Calculated properties

## rhombohedral GaAl6N3P4 (R3m, #160)
r²SCAN+rVV10 results
remark: doubtful: it includes the strain energy of another functional's geometry
formation energy: -0.66 eV/atom

## monoclinic RbSnInBr4Cl2 (C2, #5)
DFT-PBEsol results
formation energy: -1.22 eV/atom

## YFCl2 (P63/mmc)
r²SCAN+D3(BJ) results
formation energy: -3.29 eV/atom

## cubic lithium hexafluorotitanate (Li2TiF6) (Fm-3m, #225)
DFT-HSE06 results
formation energy: -3.10 eV/atom

## trigonal Ga3AlAsSb3 (P3m1, #156)
PET-OMAD-S (machine-learned potential) results
formation energy: -0.14 eV/atom

## monoclinic Mg2BeHgZn2Te6 (C2, #5)
DFT-r2SCAN results
formation energy: -0.63 eV/atom

## monoclinic CaSe2 (C2/m, #12)
DFT-HSE06 results
remark: doubtful: it includes the strain energy of another functional's geometry
formation energy: -1.32 eV/atom

## NbVAl6 (P4/mmm)
r²SCAN+SOC results
formation energy: -0.41 eV/atom